| crystal | case | functional | remark | result |
|---|---|---|---|---|
| the aqueous cleavage of the Si-H bond of SiH(SiH3)2-H (a cluster model of silicon) by water | 3 further explicit waters, in pure water, associative path | ωB97M-V/C-PCM//B3LYP-D4 | this method missed its lab check | relative Gibbs energy of the pre-reactive complex (25 °C, separated reactants as zero) 28.5 kJ/mol; free energy of the adduct intermediate relative to the isolated reactants at 25 °C 130.5 kJ/mol; G_rel of TS2 (Si-H scission, 2 H transfers, T = 25 °C, isolated reactants as zero) 137.3 kJ/mol; free energy of the product complex with respect to the isolated reactants at 25 °C -22.7 kJ/mol |
| reaction in which OH⁻ cleaves the Si–O bond of the borosilicate glass model fragment SiF₃-OB(OH)₂ in an aqueous medium | extra explicit waters: 3, etchant: 1 M, mechanism: associative | LC-ωPBE-D3(BJ)/SMD//B3LYP-D4 | this method missed its lab check | relative Gibbs energy of the pre-reactive complex (25 °C, separated reactants as zero) -15.1 kJ/mol; Gibbs energy of activation for TS1 measured from the separated reactants (Si-O formation and H transfer, 25 °C) 3.2 kJ/mol; relative free energy ΔG of the adduct IM1 at 25 °C (separated reactants taken as zero) -82.1 kJ/mol; G_rel(TS2) at 25 °C (Si–O bond making, isolated reactants = 0) -45.4 kJ/mol; Gibbs energy ΔG of the 2nd intermediate (addition complex) relative to the infinitely separated reactants at 25 °C -60.1 kJ/mol; G(TS3) − G(separated reactants) at 25 °C for Si–O bond breaking with 3 H transfers -25.2 kJ/mol |
| the aqueous cleavage of the Si-O bond of Si-OH at a corner of the cage Si4O6, whose other corners bear H (a cluster model of SiO2) by HF2⁻ | 3 further explicit waters, etchant at 1 mol/L, associative path | r2SCAN-D4/SMD//B3LYP-D4 | this method missed its lab check | relative Gibbs energy of the pre-reactive complex (25 °C, separated reactants as zero) 5.8 kJ/mol; Gibbs energy of activation for TS1 measured from the separated reactants (Si-F formation and H transfer, 25 °C) 28.9 kJ/mol; relative free energy ΔG of the adduct IM1 at 25 °C (separated reactants taken as zero) 0.2 kJ/mol; Gibbs energy change from the separated reactants to transition state 2 (formation of the Si–O bond accompanied by hydrogen transfer) at 25 °C 16.0 kJ/mol; Gibbs energy ΔG of the 2nd intermediate (addition complex) relative to the infinitely separated reactants at 25 °C -2.0 kJ/mol; Gibbs free energy change from the isolated reactants to the third transition state (coupled Si-O cleavage and H transfer) at 25 °C 15.9 kJ/mol |
| aqueous cleavage of the Si-H bond of Si(SiH3)3-H (a cluster model of silicon) by HO2⁻ (keeping its O-O bond) | extra explicit waters: 3, etchant: 1 M, mechanism: associative | LC-ωPBE-D3(BJ)/SMD//B3LYP-D4 | this method missed its lab check | relative Gibbs energy of the pre-reactive complex (25 °C, separated reactants as zero) 27.2 kJ/mol; activation free energy from the separated reactants to the first transition state (Si–O bond formation) at 25 °C 42.1 kJ/mol; free energy of the adduct intermediate relative to the isolated reactants at 25 °C 32.2 kJ/mol; G(TS2) − G(separated reactants) for the Si–H bond-breaking and H-transfer step at 25 °C 88.7 kJ/mol; free energy of the product complex with respect to the isolated reactants at 25 °C -15.0 kJ/mol |
| acid hydrolysis of the Si–Ge bond in the SiGe cluster model Si(GeH₃)(OH)₂-GeH₃ by aqueous H₃O⁺ | reactants plus 3 explicit H2O, etchant conc. 1 M, direct non-adduct route | PBE0-D3(BJ)/SMD//B3LYP-D4 | this method missed its lab check; probably too high, as the hydronium must stay beside the bond | relative Gibbs energy of the pre-reactive complex (25 °C, separated reactants as zero) 25.2 kJ/mol; free energy of TS1 with respect to the isolated reactants at 25 °C (Si–O bond forming, Si–Ge bond breaking, hydrogen transfer) 122.0 kJ/mol; G(intermediate) − G(separated reactants) at 25 °C (bond broken, new group on the center) 106.3 kJ/mol; free energy of the product complex with respect to the isolated reactants at 25 °C -37.1 kJ/mol |
| attack of OH⁻ on Si(CH₂SiH₃)(OH)₂-CH₂SiH₃ (a cluster representing SiC or SiCO) with Si–C cleavage in water | extra explicit waters: 3, etchant: 1 M, mechanism: associative | DLPNO-CCSD(T)/CBS//B3LYP-D4 plus ωB97M-V/SMD solvation | this method missed its lab check | relative Gibbs energy of the pre-reactive complex (25 °C, separated reactants as zero) -9.1 kJ/mol; activation free energy from the separated reactants to the first transition state (Si–O bond formation) at 25 °C 58.6 kJ/mol; free energy of the adduct intermediate relative to the isolated reactants at 25 °C 41.1 kJ/mol; Gibbs energy at 25 °C of the second transition state, where the Si–C bond is cleaved and hydrogen is transferred, referenced to infinitely separated reactants 104.1 kJ/mol; free energy of the product complex with respect to the isolated reactants at 25 °C -87.2 kJ/mol |
| aqueous oxidation of the Ge-Ge bond of Ge(GeH3)(SiH3)(OH)-GeH3 (a cluster model of SiGe) by HO2⁻ | one-step oxidation, [etchant] = 1 M, 3 extra explicit H2O | ωB97M-V/C-PCM//B3LYP-D4 | this method missed its lab check | relative Gibbs energy of the pre-reactive complex (25 °C, separated reactants as zero) 22.1 kJ/mol; Gibbs energy of the transition state relative to the separated reactants (2 Ge-O bonds form, Ge-Ge breaks, O-O breaks and H transfer, 25 °C) 70.0 kJ/mol; free energy of the product complex with respect to the isolated reactants at 25 °C -345.6 kJ/mol |
| Si–O bond cleavage in Si(OH)F₂-OSiH₃ (a cluster model of SiO₂) by H₃PO₄ together with H₃O⁺ in aqueous solution | with 3 extra water molecules treated explicitly, 1 mol L⁻¹ preassembled etchant, via an associative pathway | r2SCAN-D4/SMD//B3LYP-D4 | this method missed its lab check | relative Gibbs energy of the pre-reactive complex (25 °C, separated reactants as zero) 15.1 kJ/mol; activation free energy from the separated reactants to the first transition state (Si–O bond formation) at 25 °C 34.1 kJ/mol; relative free energy ΔG of the adduct IM1 at 25 °C (separated reactants taken as zero) 23.3 kJ/mol; ΔG‡(TS2, H transfer) measured from the separated reactants at 25 °C 49.3 kJ/mol; Gibbs energy ΔG of the 2nd intermediate (addition complex) relative to the infinitely separated reactants at 25 °C 48.5 kJ/mol; G_rel of the 3rd TS (Si-O bond-breaking step, T = 25 °C, zero at isolated reactants) 53.4 kJ/mol |
| the aqueous cleavage of the Ge-O bond of Ge(OH)3-OGe(OH)3 (a cluster model of GeO2) by H2O2 (keeping its O-O bond) | 3 further explicit waters, etchant at 1 mol/L, associative path | PBE0-D3(BJ)/SMD//B3LYP-D4 | this method missed its lab check | relative Gibbs energy of the pre-reactive complex (25 °C, separated reactants as zero) 6.2 kJ/mol; relative free energy ΔG of the adduct IM1 at 25 °C (separated reactants taken as zero) 43.8 kJ/mol; Gibbs energy ΔG of the 2nd intermediate (addition complex) relative to the infinitely separated reactants at 25 °C 42.6 kJ/mol; G_rel of the 3rd TS (Ge-O bond-breaking step, T = 25 °C, zero at isolated reactants) 47.7 kJ/mol; free energy of the product complex with respect to the isolated reactants at 25 °C 28.7 kJ/mol |
| the aqueous cleavage of the Si-Si bond of Si(OH)F-Si on an edge of a ten-atom cage cut from silicon and capped with H, as on a (100) face (a cluster model of silicon) by HF2⁻ | 3 further explicit waters, etchant at 1 mol/L, associative path | LC-ωPBE-D3(BJ)/SMD//B3LYP-D4 | this method missed its lab check | relative Gibbs energy of the pre-reactive complex (25 °C, separated reactants as zero) 17.3 kJ/mol; activation free energy from the separated reactants to the first transition state (Si–F bond formation) at 25 °C 38.0 kJ/mol; relative free energy ΔG of the adduct IM1 at 25 °C (separated reactants taken as zero) 13.7 kJ/mol; free energy of the Si–Si cleavage transition state TS2 at 25 °C relative to the reactants at infinite separation 58.0 kJ/mol; free energy of intermediate 2, with the bond cleaved and a new group on the centre, relative to the isolated reactants at 25 °C 49.8 kJ/mol; Gibbs free energy change at 25 °C from the isolated reactants to the third transition state (transfer of hydrogen) 49.9 kJ/mol |
| aqueous cleavage of the Si-Si bond of SiH(NH2)2-SiH3 (a cluster model of silicon-rich nitride) by OH⁻ | extra explicit waters: 3, etchant: 1 M, mechanism: associative | ωB97M-V/C-PCM//B3LYP-D4 | this method missed its lab check | relative Gibbs energy of the pre-reactive complex (25 °C, separated reactants as zero) 38.6 kJ/mol; activation free energy from the separated reactants to the first transition state (Si–O bond formation) at 25 °C 44.0 kJ/mol; relative free energy ΔG of the adduct IM1 at 25 °C (separated reactants taken as zero) 16.8 kJ/mol; free energy of the Si–Si cleavage transition state TS2 at 25 °C relative to the reactants at infinite separation 19.3 kJ/mol; free energy of intermediate 2, with the bond cleaved and a new group on the centre, relative to the isolated reactants at 25 °C -15.8 kJ/mol; Gibbs free energy change at 25 °C from the isolated reactants to the third transition state (transfer of hydrogen) -2.5 kJ/mol |
| splitting of the silicon–hydrogen bond of SiH(SiH₃)₂–H (a cluster mimicking silicon) by HF dissolved in water | extra explicit waters: 3, etchant: 1 M, mechanism: associative | ωB97M-V/C-PCM//B3LYP-D4 | this method missed its lab check | relative Gibbs energy of the pre-reactive complex (25 °C, separated reactants as zero) 36.0 kJ/mol; G_rel of the 1st TS (Si–F formation with 2-fold H transfer, 25 °C, separated reactants as reference) 98.0 kJ/mol; free energy of the adduct intermediate relative to the isolated reactants at 25 °C 99.0 kJ/mol; free energy of the product complex with respect to the isolated reactants at 25 °C -32.4 kJ/mol |
| wet-etch step in which aqueous NH₂O⁻ breaks the Si-O bond of the SiO₂ cluster model Si(OH)₂F-OSi(OH)₃ | extra explicit waters: 3, etchant: 1 M, mechanism: associative | ωB97M-V/C-PCM//B3LYP-D4 | this method missed its lab check | relative Gibbs energy of the pre-reactive complex (25 °C, separated reactants as zero) -49.9 kJ/mol; Gibbs energy of activation for TS1 measured from the separated reactants (Si-O formation and H transfer, 25 °C) -25.1 kJ/mol; free energy of the adduct intermediate relative to the isolated reactants at 25 °C -50.5 kJ/mol; Gibbs energy at 25 °C of the second transition state, where the silicon–oxygen bond breaks, referenced to infinitely separated reactants 5.9 kJ/mol; free energy of the product complex with respect to the isolated reactants at 25 °C -33.2 kJ/mol |
| Si–N scission by OH⁻(aq) in SiH₃-NHSiH₃ (H-rich nitride/polysilazane cluster model) | extra explicit waters: 3, etchant: 1 M, mechanism: associative | ωB97M-V/SMD//B3LYP-D4 | this method missed its lab check | relative Gibbs energy of the pre-reactive complex (25 °C, separated reactants as zero) 32.7 kJ/mol; activation free energy from the separated reactants to the first transition state (Si–O bond formation) at 25 °C 42.8 kJ/mol; free energy of the adduct intermediate relative to the isolated reactants at 25 °C 18.4 kJ/mol; ΔG‡ of the second TS (Si–N scission with H transfer, 25 °C) measured from the separated reactants 40.9 kJ/mol; free energy of the product complex with respect to the isolated reactants at 25 °C -30.2 kJ/mol |
| wet-chemical Ge-Si bond oxidation in SiGe (Ge(SiH₃)(OH)₂-SiH₃ cluster) by aqueous H₂O₂ containing HF | stepwise oxidation mechanism, with 3 additional explicit waters, etchant as a preformed complex at 1 M | ωB97M-V/SMD//B3LYP-D4 | this method missed its lab check | relative Gibbs energy of the pre-reactive complex (25 °C, separated reactants as zero) 19.3 kJ/mol; G_rel of the 1st TS (Ge–F formation with 2-fold H transfer, 25 °C, separated reactants as reference) 40.7 kJ/mol; relative free energy ΔG of the adduct IM1 at 25 °C (separated reactants taken as zero) 37.7 kJ/mol; Gibbs energy of the second transition state relative to the separated reactants (Si-F forms and Ge-F breaks, 25 °C) 57.3 kJ/mol; Gibbs energy of the second intermediate relative to the separated reactants (with the bond whole, 25 °C) 46.7 kJ/mol; Gibbs free energy change from the isolated reactants to the third transition state (coupled Ge-Si cleavage and H transfer) at 25 °C 60.5 kJ/mol |
| aqueous cleavage of the Si-H bond of Si-H on the dimer of a nine-atom cage cut from Si(100) and capped with H (a cluster model of silicon) by HF2⁻ | extra explicit waters: 3, etchant: 1 M, mechanism: associative | ωB97M-V/C-PCM//B3LYP-D4 | this method missed its lab check | relative Gibbs energy of the pre-reactive complex (25 °C, separated reactants as zero) 38.0 kJ/mol; activation free energy from the separated reactants to the first transition state (Si–F bond formation) at 25 °C 87.1 kJ/mol; free energy of the adduct intermediate relative to the isolated reactants at 25 °C 61.1 kJ/mol; G(TS2) − G(separated reactants) for the Si–H bond-breaking and H-transfer step at 25 °C 117.4 kJ/mol; free energy of the product complex with respect to the isolated reactants at 25 °C -21.1 kJ/mol |
| aqueous cleavage of the In-O bond of In(OH)2(H2O)-OGa(OH)2(H2O) (a cluster model of an oxide of In, Ga, Zn or Sn, such as IGZO or ITO) by H3PO4 | 3 additional explicit water molecules, 1 M etchant, pathway in which the metal first binds the incoming group | LC-ωPBE-D3(BJ)/SMD//B3LYP-D4 | this method missed its lab check; includes the metal's uptake of water; the metal may hold too few waters; forms with a further bridge, which can be much lower, were left out | relative Gibbs energy of the pre-reactive complex (25 °C, separated reactants as zero) -81.3 kJ/mol; activation free energy from the separated reactants to the first transition state (In–O bond formation) at 25 °C -47.5 kJ/mol; ΔG of the first intermediate (bond unbroken, new non-aqua ligand on the metal) vs. separated reactants at 25 °C -65.8 kJ/mol; G_rel of the 2nd TS (2 H transfers, T = 25 °C, zero at isolated reactants) -64.6 kJ/mol; relative Gibbs energy ΔG of INT2 (bond uncleaved, incoming non-water group bound to the metal, 25 °C, separated reactants as zero) -92.7 kJ/mol; G_rel of the 3rd TS (In-O bond-breaking step, T = 25 °C, zero at isolated reactants) -48.0 kJ/mol |
| the aqueous cleavage of the Ge-O bond of GeF3-OGe(OH)3 (a cluster model of GeO2) by H2O2 (keeping its O-O bond) | 3 further explicit waters, etchant at 1 mol/L, associative path | r2SCAN-D4/SMD//B3LYP-D4 | this method missed its lab check | relative Gibbs energy of the pre-reactive complex (25 °C, separated reactants as zero) 18.9 kJ/mol; relative free energy ΔG of the adduct IM1 at 25 °C (separated reactants taken as zero) -20.2 kJ/mol; Gibbs energy ΔG of the 2nd intermediate (addition complex) relative to the infinitely separated reactants at 25 °C -26.6 kJ/mol; G(TS3, Ge-O forming) − G(separated reactants) at 25 °C -18.1 kJ/mol; Gibbs energy ΔG at 25 °C of the third intermediate (an adduct) referenced to infinitely separated reactants -33.5 kJ/mol; ΔG for forming the fourth intermediate, an adduct, from the isolated reactants at 25 °C -48.2 kJ/mol |
| aqueous-phase water attack that cleaves the Si-C bond of a low-k carbon-doped oxide model (the SiF₃-CH₃ cluster) | 1 further explicit water, in pure water, associative path | r2SCAN-D4/SMD//B3LYP-D4 | this method missed its lab check | relative Gibbs energy of the pre-reactive complex (25 °C, separated reactants as zero) 19.2 kJ/mol; Gibbs energy of the first transition state relative to the separated reactants (2 Si-O bonds form, 25 °C) 66.1 kJ/mol; free energy of the adduct intermediate relative to the isolated reactants at 25 °C 62.9 kJ/mol; Gibbs energy at 25 °C of the second transition state, where the Si–C bond is cleaved and hydrogen is transferred, referenced to infinitely separated reactants 165.4 kJ/mol; free energy of the product complex with respect to the isolated reactants at 25 °C -71.4 kJ/mol |
| Si-Si oxidation by HO₂⁻(aq) at SiH₂-Si (edge of H-passivated Si10 cage, Si(100) cluster model) | 3 additional explicit water molecules, 1 M etchant, stepwise oxidation | PBE0-D3(BJ)/SMD//B3LYP-D4 | this method missed its lab check | relative Gibbs energy of the pre-reactive complex (25 °C, separated reactants as zero) 37.6 kJ/mol; activation free energy from the separated reactants to the first transition state (Si–O bond formation) at 25 °C 35.6 kJ/mol; free energy of the adduct intermediate relative to the isolated reactants at 25 °C 17.7 kJ/mol; Gibbs energy at 25 °C of the 2nd TS (forming bond Si–O, breaking bonds Si–Si and O–O) minus that of the separated reactants 40.7 kJ/mol; free energy of the product complex with respect to the isolated reactants at 25 °C -438.5 kJ/mol |
| germanium Ge-Ge bond oxidation (aqueous, oxidizer HOCl, cluster model Ge(GeH₃)(OH)₂-GeH₃) | 3 additional explicit water molecules, 1 M etchant, stepwise oxidation | PBE0-D3(BJ)/SMD//B3LYP-D4 | this method missed its lab check | relative Gibbs energy of the pre-reactive complex (25 °C, separated reactants as zero) 10.3 kJ/mol; G_rel of the 1st TS (Ge–O formation with 3-fold H transfer, 25 °C, separated reactants as reference) 67.6 kJ/mol; free energy of the adduct intermediate relative to the isolated reactants at 25 °C 24.3 kJ/mol; Gibbs energy of the second transition state relative to the separated reactants (Ge-O forms, Ge-Ge breaks and O-Cl breaks, 25 °C) 82.1 kJ/mol; free energy of the product complex with respect to the isolated reactants at 25 °C -292.5 kJ/mol |
| the aqueous cleavage of the Ge-O bond of GeCl3-OGeH3 (a cluster model of GeO2) by HF2⁻ | 3 further explicit waters, etchant at 1 mol/L, associative path | LC-ωPBE-D3(BJ)/SMD//B3LYP-D4 | this method missed its lab check | relative Gibbs energy of the pre-reactive complex (25 °C, separated reactants as zero) 34.5 kJ/mol; relative free energy ΔG of the adduct IM1 at 25 °C (separated reactants taken as zero) 9.7 kJ/mol; Gibbs energy change from the separated reactants to transition state 2 (formation of the Ge–O bond accompanied by hydrogen transfer) at 25 °C 31.2 kJ/mol; Gibbs energy ΔG of the 2nd intermediate (addition complex) relative to the infinitely separated reactants at 25 °C 9.9 kJ/mol; ΔG(separated reactants → TS3) at 25 °C with 2 H transfers in TS3 14.6 kJ/mol; Gibbs energy ΔG at 25 °C of the third intermediate (an adduct) referenced to infinitely separated reactants 8.9 kJ/mol |
| the aqueous cleavage of the Si-Si bond of Si(GeH3)2(OH)-SiH3 (a cluster model of SiGe) by F⁻ | 3 further explicit waters, etchant at 1 mol/L, associative path | PBE0-D3(BJ)/SMD//B3LYP-D4 | this method missed its lab check | relative Gibbs energy of the pre-reactive complex (25 °C, separated reactants as zero) 15.3 kJ/mol; activation free energy from the separated reactants to the first transition state (Si–F bond formation) at 25 °C 47.3 kJ/mol; relative free energy ΔG of the adduct IM1 at 25 °C (separated reactants taken as zero) 34.9 kJ/mol; free energy of the Si–Si cleavage transition state TS2 at 25 °C relative to the reactants at infinite separation 76.7 kJ/mol; free energy of intermediate 2, with the bond cleaved and a new group on the centre, relative to the isolated reactants at 25 °C 60.7 kJ/mol; free energy of the product complex with respect to the isolated reactants at 25 °C -35.6 kJ/mol |
| the aqueous cleavage of the Hf-N bond of Hf(NH2)3-NHHf(NH2)3 (a cluster model of a nitrogen-rich nitride of Hf) by H2O2 (keeping its O-O bond) | 3 further explicit waters, etchant at 1 mol/L, a path on which the metal first binds the new group | r2SCAN-D4/SMD//B3LYP-D4 | this method missed its lab check; includes the metal's uptake of water; the metal may hold too few waters; forms with a further bridge, which can be much lower, were left out | relative Gibbs energy of the pre-reactive complex (25 °C, separated reactants as zero) -342.9 kJ/mol; activation free energy from the separated reactants to the first transition state (Hf–O bond formation) at 25 °C -333.1 kJ/mol; ΔG of the first intermediate (bond unbroken, new non-aqua ligand on the metal) vs. separated reactants at 25 °C -415.1 kJ/mol; G_rel(TS2) at 25 °C (Hf–O bond making, isolated reactants = 0) -386.7 kJ/mol; relative Gibbs energy ΔG of INT2 (bond uncleaved, incoming non-water group bound to the metal, 25 °C, separated reactants as zero) -491.5 kJ/mol; free energy of the product complex with respect to the isolated reactants at 25 °C -458.8 kJ/mol |
| aqueous cleavage of the Si-O bond of SiH(SiH3)2-OH (a cluster model of silicon) by HF with H3O⁺ | with 3 extra water molecules treated explicitly, 1 mol L⁻¹ preassembled etchant, via an associative pathway | DLPNO-CCSD(T)/CBS//B3LYP-D4 plus ωB97M-V/SMD solvation | this method missed its lab check | relative Gibbs energy of the pre-reactive complex (25 °C, separated reactants as zero) 28.1 kJ/mol; G_rel of the 1st TS (Si–F formation with 3-fold H transfer, 25 °C, separated reactants as reference) 53.6 kJ/mol; free energy of the adduct intermediate relative to the isolated reactants at 25 °C 21.3 kJ/mol; free energy of the product complex with respect to the isolated reactants at 25 °C 1.8 kJ/mol |
| splitting of SiF₃–CH₃ (a cluster mimicking low-k organosilica) at the Si–C bond by HF under aqueous conditions | extra explicit waters: 2, etchant: 1 M, mechanism: associative | r2SCAN-D4/SMD//B3LYP-D4 | this method missed its lab check | relative Gibbs energy of the pre-reactive complex (25 °C, separated reactants as zero) 27.2 kJ/mol; Gibbs energy of activation for TS1 measured from the separated reactants (Si-F formation and H transfer, 25 °C) 34.6 kJ/mol; free energy of the adduct intermediate relative to the isolated reactants at 25 °C 30.3 kJ/mol; Gibbs energy of the second transition state relative to the separated reactants (Si-O forms, Si-C breaks and 2 H transfers, 25 °C) 122.7 kJ/mol; free energy of the product complex with respect to the isolated reactants at 25 °C -74.0 kJ/mol |
| the aqueous cleavage of the Si-O bond of SiH(SiH3)2-OH (a cluster model of silicon) by HF2⁻ | 3 further explicit waters, etchant at 1 mol/L, associative path | r2SCAN-D4/SMD//B3LYP-D4 | this method missed its lab check | relative Gibbs energy of the pre-reactive complex (25 °C, separated reactants as zero) 14.6 kJ/mol; G_rel of the 1st TS (Si–F formation with 2-fold H transfer, 25 °C, separated reactants as reference) 44.3 kJ/mol; free energy of the adduct intermediate relative to the isolated reactants at 25 °C 35.0 kJ/mol; ΔG_TS2 (Si-O breaking + 2 H transfers, T = 25 °C, relative to the free reactants) 41.2 kJ/mol; free energy of the product complex with respect to the isolated reactants at 25 °C 5.3 kJ/mol |
| aqueous cleavage of the Si-N bond of Si(OSi(OH)3)(OH)2-NHSiH3 (a cluster model of nitride with silica on it) by HF2⁻ | extra explicit waters: 3, etchant: 1 M, mechanism: associative | ωB97M-V/SMD//B3LYP-D4 | this method missed its lab check | relative Gibbs energy of the pre-reactive complex (25 °C, separated reactants as zero) 11.1 kJ/mol; activation free energy from the separated reactants to the first transition state (Si–F bond formation) at 25 °C 35.0 kJ/mol; relative free energy ΔG of the adduct IM1 at 25 °C (separated reactants taken as zero) 14.1 kJ/mol; G_rel of the 2nd TS (2 H transfers, T = 25 °C, zero at isolated reactants) 39.5 kJ/mol; Gibbs energy ΔG of the 2nd intermediate (addition complex) relative to the infinitely separated reactants at 25 °C -18.5 kJ/mol; G_rel of the 3rd TS (Si-N bond-breaking step, T = 25 °C, zero at isolated reactants) -7.3 kJ/mol |
| aqueous cleavage of the Sn-O bond of Sn(OH)3-OIn(OH)2(H2O) (a cluster model of an oxide of In, Ga, Zn or Sn, such as IGZO or ITO) by HCl | 3 extra explicit H2O, [preassociated etchant] = 1 M, via initial coordination of the entering group to the metal | LC-ωPBE-D3(BJ)/SMD//B3LYP-D4 | this method missed its lab check; includes the metal's uptake of water; the metal may hold too few waters; forms with a further bridge, which can be much lower, were left out | relative Gibbs energy of the pre-reactive complex (25 °C, separated reactants as zero) -118.2 kJ/mol; activation free energy from the separated reactants to the first transition state (Sn–Cl bond formation) at 25 °C -98.7 kJ/mol; Gibbs free energy change from the separated reactants to the bond-intact intermediate bearing a new non-water ligand on the metal center at 25 °C -137.3 kJ/mol; Gibbs energy at 25 °C of the second transition state, where the tin–oxygen bond breaks, referenced to infinitely separated reactants -74.7 kJ/mol; free energy of the product complex with respect to the isolated reactants at 25 °C -92.1 kJ/mol |
| the aqueous cleavage of the Sn-O bond of Sn(OH)3-OSn(OH)3 (a cluster model of SnO2) by HBr | 3 further explicit waters, etchant at 1 mol/L, its parts already together, a path on which the metal first binds the new group | ωB97M-V/SMD//B3LYP-D4 | this method missed its lab check; includes the metal's uptake of water; the metal may hold too few waters; forms with a further bridge, which can be much lower, were left out | relative Gibbs energy of the pre-reactive complex (25 °C, separated reactants as zero) -89.9 kJ/mol; Gibbs energy of activation for TS1 measured from the separated reactants (Sn-Br formation and H transfer, 25 °C) -69.5 kJ/mol; Gibbs free energy change from the separated reactants to the bond-intact intermediate bearing a new non-water ligand on the metal center at 25 °C -133.4 kJ/mol; Gibbs energy at 25 °C of the second transition state, where the tin–oxygen bond breaks, referenced to infinitely separated reactants -84.4 kJ/mol; free energy of the product complex with respect to the isolated reactants at 25 °C -87.2 kJ/mol |
| the aqueous cleavage of the Si-O bond of SiF3-OH by H3PO4 | 3 further explicit waters, etchant at 1 mol/L, associative path | LC-ωPBE-D3(BJ)/SMD//B3LYP-D4 | this method missed its lab check | relative Gibbs energy of the pre-reactive complex (25 °C, separated reactants as zero) 16.6 kJ/mol; relative free energy ΔG of the adduct IM1 at 25 °C (separated reactants taken as zero) 8.0 kJ/mol; G_rel(TS2) at 25 °C (Si–O bond making, isolated reactants = 0) 30.0 kJ/mol; Gibbs energy ΔG of the 2nd intermediate (addition complex) relative to the infinitely separated reactants at 25 °C 17.0 kJ/mol; Gibbs energy ΔG at 25 °C of the third intermediate (an adduct) referenced to infinitely separated reactants 8.8 kJ/mol; ΔG(TS4) vs. separated reactants (Si–O cleavage, 25 °C) 34.3 kJ/mol |
| Si–N bond scission by NH₄⁺/HF₂⁻ in water for the Si(NH₂)₂F-NHSiH₃ cluster model of silicon nitride | with 3 extra water molecules treated explicitly, 1 mol L⁻¹ preassembled etchant, via an associative pathway | ωB97M-V/C-PCM//B3LYP-D4 | this method missed its lab check | relative Gibbs energy of the pre-reactive complex (25 °C, separated reactants as zero) 39.4 kJ/mol; activation free energy from the separated reactants to the first transition state (Si–F bond formation) at 25 °C 51.6 kJ/mol; relative free energy ΔG of the adduct IM1 at 25 °C (separated reactants taken as zero) -19.7 kJ/mol; ΔG‡(TS2, H transfer) measured from the separated reactants at 25 °C 6.5 kJ/mol; Gibbs energy ΔG of the 2nd intermediate (addition complex) relative to the infinitely separated reactants at 25 °C -7.2 kJ/mol; G(TS3, Si-F forming) − G(separated reactants) at 25 °C -1.9 kJ/mol |